With r2SCAN, we obtain for the (101) facet of tetragonal lutetium barium copper oxide LuBa2Cu3O6 in P4/mmm, no. 123 (7.2 Å film) an electron work function of 3.3 eV.
Calculations on the (11-20) facet of trigonal Si2CGe in P3m1, no. 156 (3.5 Å film) with PBE yield an IP of 4.8 eV.
Calculations on the (11-20) facet of hexagonal palladium selenide PdSe in P6_3/mmc, no. 194 (5.7 Å film) with PBEsol yield a DOS within ~0.2 eV of E_F of 0.518 states/eV per atom.
Calculations on rock-salt AlAs with r2SCAN yield a DOS within ~0.4 eV of E_F of 0.334 states/eV per atom.